near-interface C_O defect in a-Al2O3/In2O3(001) (bixbyite), 2.5 Å into the bixbyite In2O3 from interface 1 by HISS (remark: one site in one model; one charge is only metastable; includes a wider rearrangement of the stack; the same calculation in HSE06 missed its lab check) => thermodynamic charge transition level ε(+4/+3) above the valence-band maximum of bixbyite In2O3 4.23 eV